DFT results

A B dopant on a Zn site in indium gallium zinc oxide [No. 160] (ordered model, charge +1, no free-carrier scattering, 1e20 defects/cm³, averaged over directions) was studied in PBEsol (partly with r²SCAN force constants) + T-matrix and Boltzmann transport (remark: the same calculation in r2SCAN missed its lab check on dopants that give free carriers; the defect's scattering is probably a little low; the real, disordered material conducts heat much less well), where its lattice thermal conductivity (T = 300 K, boundary mean free path Λ_b = 20 nm) equals 4.48 W/mK, its lattice thermal conductivity (T = 300 K, boundary mean free path Λ_b = 100 nm) equals 7.45 W/mK and its lattice thermal conductivity (T = 300 K, boundary mean free path Λ_b = 1000 nm) equals 12.7 W/mK.